Relaxed structures from a DFT study of an O vacancy near the interface of orthorhombic HfO2(100) on amorphous SiO2

They can include metastable forms and reference structures, such as a clean host or a free molecule. Learned potentials proposed many of the starting structures, and made any amorphous part.

A periodic cell (Hf100O347Si74, charge -2), relaxed in HSE06:
521
Lattice="11.312 11.2991 0 -11.2096 11.2991 0 0 0 25.829" pbc="T T T"
O -1.634 7.962 0.021
O -4.776 12.484 0.022
O -1.554 19.269 0.009
O -0.025 21.509 0.035
O 2.931 17.297 0.139
O 2.874 5.999 0.156
O -6.316 7.607 0.204
O 4.924 7.628 0.22
O 6.769 12.345 0.173
O 0.333 6.78 0.346
O -4.037 8.836 0.283
O 7.232 8.836 0.255
O 9.327 13.199 0.286
O -6.262 15.513 0.342
O 0.404 18.07 0.309
O -8.8 10.924 0.394
O 2.326 10.887 0.393
O 4.908 15.415 0.409
Hf -2.102 15.337 0.919
Hf 1.142 16.264 0.943
Hf -2.189 4.109 0.957
Hf 1.099 4.984 0.989
Hf -8.806 13.134 0.953
Hf 2.366 13.104 0.968
Hf -7.67 9.313 1.087
Hf 3.501 9.295 1.077
Hf -4.4 10.814 1.075
Hf -0.048 8.629 1.189
Hf -1.187 11.974 1.192
Hf 0.058 19.862 1.191
Hf 4.62 5.865 1.308
Hf 6.806 10.643 1.283
Hf -5.283 14.116 1.251
Hf 4.674 17.145 1.267
Hf -3.077 7.38 1.418
Hf 10.481 11.907 1.43
Hf 5.905 14.062 1.36
Hf -3.002 18.662 1.395
O 8.767 10.719 1.75
O -0.399 3.684 1.847
O 4.228 12.886 1.769
O -6.993 12.96 1.796
O -4.709 6.137 1.853
O 1.825 8.402 1.878
O -2.571 10.492 1.869
O -0.315 15.096 1.893
O -4.67 17.552 1.902
O 1.929 19.749 1.889
O 0.95 1.084 2.444
O 2.002 3.377 2.447
O 5.277 10.039 2.385
O -5.84 10.08 2.36
O 7.705 14.595 2.42
O -3.561 14.684 2.439
O 2.078 14.711 2.422
O 1.011 12.419 2.477
O -1.322 19.223 2.549
O -2.412 5.56 2.583
O 3.139 5.556 2.615
O -7.086 7.906 2.632
O -1.361 7.867 2.561
O 4.126 7.868 2.646
O -4.697 12.356 2.648
O -2.374 16.943 2.607
O -0.279 10.164 2.672
O 6.48 12.293 2.736
O 3.279 16.885 2.656
O -0.201 21.493 2.668
O 0.786 17.476 2.945
O 0.701 6.082 2.961
O 7.468 8.704 2.956
O -8.199 10.682 3.003
O 2.988 10.653 2.998
O -1.515 12.928 3.006
O 5.33 15.279 3.025
O -5.953 15.396 2.978
O -1.494 1.615 3.111
O -3.754 8.43 3.111
Hf -6.558 11.823 3.539
Hf 0.308 14.096 3.55
Hf 0.252 2.836 3.605
Hf -4.243 5.095 3.631
Hf 2.384 7.292 3.595
Hf 4.59 11.787 3.569
Hf -4.173 16.41 3.62
Hf 2.485 18.613 3.593
Hf -2.032 9.64 3.708
Hf 9.248 9.666 3.692
Hf -5.606 8.572 3.935
Hf 5.622 8.552 3.94
Hf 1.194 10.86 3.914
Hf 3.423 4.053 3.978
Hf -1.014 6.276 4.011
Hf -9.969 10.832 3.955
Hf -3.301 13.127 3.993
Hf 7.958 13.101 4.009
Hf 3.458 15.358 3.999
Hf -0.939 17.568 3.997
O -0.965 4.212 4.528
O -5.484 6.481 4.476
O 5.804 6.518 4.492
O 1.239 8.737 4.502
O -3.201 11.062 4.532
O 8.079 11.059 4.53
O -7.707 13.253 4.452
O 3.54 13.264 4.457
O -0.91 15.519 4.524
O 1.318 20.059 4.502
O 0.521 1.275 5.003
O -6.208 10.33 4.999
O 5.049 10.317 4.998
O 0.522 12.582 5.023
O 7.319 14.853 5.048
O -1.675 19.376 5.035
O 2.749 5.799 5.093
O -1.72 8.052 5.074
O -3.948 14.87 5.053
O 2.785 17.105 5.104
O 1.673 3.53 5.212
O -2.838 5.799 5.203
O -7.329 8.055 5.234
O 3.922 8.057 5.241
O -0.595 10.334 5.248
O 1.717 14.826 5.201
O -2.775 17.109 5.215
O -0.528 21.637 5.239
O -5.065 12.607 5.271
O 6.224 12.594 5.327
O 0.178 6.501 5.724
O -4.351 8.799 5.709
O 6.925 8.794 5.667
O -8.804 11.04 5.711
O 2.452 11.053 5.686
O -2.089 13.323 5.737
O 9.181 13.322 5.749
O -6.557 15.549 5.708
O 4.697 15.544 5.717
O 0.221 17.814 5.731
Hf 4.553 6.324 6.244
Hf 0.073 8.594 6.235
Hf -4.437 10.86 6.241
Hf -8.903 13.085 6.237
Hf 2.336 13.079 6.239
Hf 4.606 17.619 6.243
Hf 0.128 19.895 6.237
Hf -2.196 4.067 6.269
Hf 6.825 10.844 6.252
Hf -2.137 15.372 6.257
Hf 1.36 5.107 6.631
Hf -3.176 7.399 6.575
Hf -7.613 9.639 6.581
Hf 3.622 9.647 6.576
Hf -0.896 11.926 6.582
Hf 10.377 11.925 6.579
Hf -5.375 14.175 6.63
Hf 5.878 14.166 6.641
Hf 1.405 16.406 6.631
Hf -3.124 18.698 6.567
O -4.869 6.204 7.107
O 1.909 8.528 7.13
O -4.817 17.515 7.11
O 1.964 19.827 7.127
O -0.367 3.96 7.163
O -2.631 10.788 7.168
O 8.637 10.797 7.163
O -7.096 13.041 7.177
O 4.151 13.04 7.178
O -0.318 15.263 7.168
O 0.827 1.138 7.566
O -1.4 7.932 7.638
O -5.869 10.209 7.632
O 5.38 10.209 7.622
O 0.871 12.435 7.576
O -1.351 19.238 7.623
O 3.139 5.644 7.669
O -3.605 14.731 7.7
O 7.652 14.725 7.702
O 3.189 16.941 7.672
O -2.517 5.664 7.816
O -6.999 7.948 7.837
O 4.258 7.949 7.837
O -0.269 10.175 7.794
O -2.466 16.97 7.819
O -0.213 21.474 7.791
O 1.985 3.377 7.91
O -4.712 12.46 7.93
O 2.028 14.679 7.912
O 6.54 12.456 7.958
O 0.766 6.236 8.337
O -3.759 8.52 8.339
O 7.497 8.543 8.321
O 0.817 17.54 8.336
O -1.523 1.74 8.416
O -8.191 10.783 8.355
O 3.059 10.783 8.353
O -1.476 13.043 8.412
O -5.972 15.246 8.408
O 5.286 15.242 8.418
Hf 2.492 7.401 8.842
Hf -2.07 9.697 8.847
Hf 9.193 9.703 8.844
Hf 2.545 18.698 8.842
Hf 0.181 2.87 8.909
Hf -4.345 5.199 8.878
Hf -6.488 11.938 8.915
Hf 4.76 11.938 8.918
Hf 0.229 14.17 8.913
Hf -4.289 16.499 8.875
Hf -10.039 10.782 9.115
Hf 1.212 10.784 9.118
Hf -1.092 6.398 9.156
Hf -1.04 17.697 9.154
Hf 3.413 4.023 9.315
Hf -5.583 8.672 9.263
Hf 5.675 8.674 9.256
Hf -3.314 13.22 9.314
Hf 7.946 13.218 9.319
Hf 3.46 15.324 9.317
O 1.209 8.733 9.645
O 1.262 20.031 9.643
O -5.588 6.577 9.675
O 5.678 6.581 9.673
O -0.983 4.329 9.813
O -0.929 15.632 9.817
O -3.018 11.22 9.947
O 8.248 11.219 9.951
O -7.686 13.252 9.968
O 3.567 13.253 9.97
O 0.642 1.218 10.074
O 0.68 12.517 10.083
O 2.724 5.814 10.23
O -1.7 8.137 10.22
O -6.114 10.437 10.22
O 5.144 10.435 10.216
O 2.771 17.114 10.233
O -1.649 19.439 10.21
O -0.596 10.341 10.329
O -0.541 21.642 10.325
O -2.883 5.952 10.371
O -3.937 15.004 10.384
O 7.323 15.002 10.385
O -2.83 17.253 10.371
O -7.392 8.171 10.516
O 3.867 8.17 10.511
O 1.601 3.529 10.6
O -5.049 12.755 10.585
O 6.211 12.753 10.599
O 1.648 14.828 10.604
O 6.966 8.922 10.945
O 0.002 6.543 10.996
O -4.295 8.921 10.951
O -6.575 15.591 11.03
O 4.681 15.591 11.035
O 0.053 17.845 10.997
O -2.157 2.204 11.133
O -9.001 10.813 11.093
O 2.259 10.817 11.094
O -2.105 13.503 11.128
Hf 4.446 6.382 11.405
Hf 0.119 8.636 11.408
Hf 4.494 17.681 11.41
Hf 0.173 19.937 11.406
Hf -2.252 4.261 11.461
Hf -9.043 12.848 11.475
Hf 2.211 12.851 11.479
Hf -2.202 15.561 11.463
Hf -4.553 10.93 11.629
Hf 6.703 10.929 11.632
Hf -1.274 11.71 11.641
Hf 9.981 11.707 11.639
Hf 1.232 5.253 11.817
Hf -3.06 7.534 11.812
Hf 1.276 16.551 11.824
Hf -3.01 18.835 11.807
O -4.9 6.335 12.136
Hf -5.318 14.342 12.067
Hf 5.939 14.341 12.071
O -4.847 17.632 12.134
O 1.808 8.213 12.278
Hf -7.925 9.472 12.274
Hf 3.335 9.466 12.264
O 1.858 19.521 12.284
O -0.444 3.98 12.487
O -0.402 15.278 12.499
O 0.278 1.478 12.574
O -2.83 11.051 12.564
O 8.427 11.05 12.566
O 0.328 12.778 12.584
O 3.008 5.788 12.797
O 3.05 17.094 12.8
O -1.397 8.158 12.861
O -0.308 10.29 12.901
O -7.752 12.298 12.933
O 3.505 12.313 12.934
O -1.346 19.459 12.855
O -0.261 21.591 12.9
O -2.501 5.784 12.956
O -6.098 10.356 13.042
O 5.154 10.361 13.037
O -2.451 17.086 12.956
O -6.657 7.711 13.142
O 4.605 7.713 13.134
O -5.135 12.561 13.085
O 6.122 12.564 13.097
O 1.895 3.261 13.241
O 1.934 14.572 13.248
O -3.758 15.088 13.195
O 7.502 15.086 13.195
Si 0.282 2.862 13.379
Si 0.324 14.161 13.393
Si -5.176 7.199 13.546
Si 6.085 7.199 13.541
O -3.987 8.235 13.528
O 7.272 8.238 13.522
O -6.675 14.702 13.556
O 4.582 14.713 13.558
O 0.805 5.826 13.745
Si -6.431 11.811 13.74
Si 4.822 11.814 13.74
O 0.848 17.134 13.749
Si -0.95 9.258 13.988
Si -0.905 20.558 13.985
Si -3.463 5.135 14.11
O 2.725 9.841 14.146
Si -3.412 16.436 14.11
O -8.538 9.845 14.158
Si 2.282 6.102 14.283
Si 2.325 17.411 14.288
Si 3.164 3.49 14.356
Si 3.209 14.802 14.354
O -4.798 5.98 14.591
O -4.748 17.282 14.589
O -0.268 2.675 14.836
O 0.321 8.708 14.804
O -0.236 13.958 14.847
O 0.364 20.016 14.807
O 2.892 4.868 15.142
Si 1.896 8.903 15.141
O -2.072 9.596 15.105
O 9.177 9.588 15.099
O 2.939 16.179 15.145
O 2.546 7.415 15.158
O 2.586 18.722 15.168
Si 1.938 20.212 15.152
O -6.446 11.973 15.37
O 4.799 11.971 15.371
O -2.582 4.974 15.453
O -8.352 13.637 15.458
O 2.899 13.648 15.451
O -2.533 16.278 15.455
O -10.836 11.6 15.956
O 0.432 11.591 15.961
Si -0.234 1.771 16.17
Si -0.192 13.053 16.183
Si -7.105 13.117 16.343
Si 4.14 13.121 16.335
O -1.786 7.346 16.421
O -1.72 18.642 16.421
O -6.166 14.448 16.503
O 5.09 14.442 16.508
Si -2.063 8.938 16.6
O -1.734 12.841 16.617
O 9.529 12.876 16.582
Si -2.022 20.229 16.593
Si -1.885 5.763 16.694
O 1.826 9.509 16.663
Si -1.829 17.058 16.697
O 1.856 20.819 16.675
O -0.487 5.02 17.036
O -0.432 16.308 17.03
Si 0.594 10.447 17.121
Si 0.621 21.76 17.123
O 0.553 2.642 17.279
O 0.599 13.928 17.287
O -3.733 14.38 17.28
O 7.519 14.37 17.303
O 7.765 9.127 17.398
O -3.477 9.161 17.412
O -0.811 9.645 17.366
O -0.788 20.962 17.366
Si -5.191 14.889 17.712
Si 6.058 14.877 17.725
O 3.714 12.688 17.844
Si 8.722 13.469 17.842
O -7.509 12.677 17.857
Si -2.552 13.469 17.856
Si -0.207 3.815 18.094
O -2.671 5.559 18.074
Si -0.159 15.107 18.096
O -5.134 16.463 18.113
O 6.109 16.452 18.122
O -2.603 16.862 18.084
O -10.381 11.304 18.475
O 0.928 11.27 18.476
O -1.554 3.098 18.678
O 8.11 12.246 18.681
O -3.208 12.288 18.719
O -1.509 14.401 18.681
Si -4.19 8.919 18.878
Si 7.065 8.889 18.869
Si -3.96 5.806 18.974
O 5.58 14.044 19.02
O -5.664 14.074 19.015
Si -3.895 17.09 18.99
O 5.454 9.039 19.162
O -5.802 9.064 19.166
O 0.678 4.319 19.317
O -3.968 7.377 19.257
O 7.299 7.361 19.281
Si 4.277 13.142 19.315
Si -6.945 13.151 19.327
O 0.731 15.615 19.314
O 1.28 6.88 19.673
O 1.359 18.17 19.666
O -3.478 9.943 19.904
O 7.797 9.914 19.879
Si 0.336 10.918 19.938
O -1.211 11.245 19.992
Si -2.789 11.399 20
Si 8.486 11.364 19.974
O 0.62 20.634 20.01
Si 0.4 22.214 19.951
O 0.544 9.339 20.057
O 10.06 11.229 20.09
O 4.731 11.832 20.113
O -6.451 11.869 20.146
O -3.826 5.06 20.391
Si 1.174 5.418 20.359
O -8.171 8.708 20.4
O 3.077 8.704 20.398
O -7.921 13.958 20.355
O 3.324 13.95 20.363
O -3.765 16.334 20.4
Si 1.218 16.713 20.36
Si 1.608 19.508 20.545
Si 1.543 8.21 20.561
Si -6.566 8.788 20.595
Si 4.684 8.769 20.589
O 2.648 5.087 20.89
O 2.673 16.368 20.93
O -10.172 11.716 21.119
O 1.037 11.744 21.111
O -6.121 15.611 21.227
O 5.117 15.624 21.199
O -6.051 7.436 21.322
O 5.193 7.423 21.329
O -3.183 12.18 21.323
O 8.006 12.157 21.267
Si 3.567 3.888 21.416
Si 3.606 15.172 21.428
O 0.196 5.498 21.65
O 0.227 16.818 21.637
O -6.196 9.919 21.692
O 5.063 9.911 21.676
Si -6.477 11.499 21.731
Si 4.71 11.473 21.697
Si -4.615 15.883 21.702
Si 6.619 15.901 21.672
O 1.055 7.917 22.078
O 1.097 19.236 22.058
O 7.28 14.547 22.226
O -3.95 14.547 22.275
O 3.284 11.708 22.35
O -7.913 11.776 22.355
Si 7.266 12.956 22.419
Si 1.713 11.956 22.549
O 5.763 12.381 22.518
Si -3.903 12.955 22.526
Si -9.488 11.959 22.55
O -5.409 12.35 22.576
O -4.774 5.749 22.808
Si 0.45 6.599 22.824
O -4.703 17.064 22.81
Si 0.497 17.917 22.807
Si -5.792 7.012 22.868
Si 5.464 7.004 22.875
O 3.334 3.666 23.005
O 3.421 14.924 23.021
O 1.376 2.128 23.136
O 1.418 13.443 23.111
O 4.083 6.667 23.619
O 4.134 17.992 23.611
O -0.906 6.739 23.678
O -5.064 8.188 23.726
O 6.153 8.211 23.729
O -9.986 10.873 23.654
O 1.182 10.896 23.653
O -0.858 18.057 23.66
O 1.619 6.2 23.84
O -3.043 12.69 23.845
O 8.104 12.69 23.776
O 1.673 17.527 23.82
Si 2.486 2.849 24.125
Si 2.533 14.114 24.123
Si 2.83 6.937 24.645
Si 2.88 18.258 24.64
O -7.922 13.032 24.941
O 3.281 12.967 24.945
O 2.66 8.464 25.13
O 2.717 19.777 25.148
Si -5.386 8.647 25.225
Si 5.849 8.666 25.234
Si -10.096 11.059 25.239
Si 1.028 11.081 25.24
Si -1.112 6.427 25.278
Si 7.945 13.201 25.276
Si -1.066 17.718 25.252
O 1.868 3.573 25.494
O -0.618 4.786 25.53
Si -3.127 12.953 25.463
O 1.91 14.854 25.478
O -0.55 16.084 25.49
O -6.083 10.064 25.561
O 5.18 10.088 25.622
O 7.451 14.696 25.625
O 0.585 1.22 25.75
O 0.512 12.54 25.75
O -3.664 14.558 25.684
O -2.66 5.872 25.815
O -0.225 10.219 25.799
O -2.604 17.175 25.796
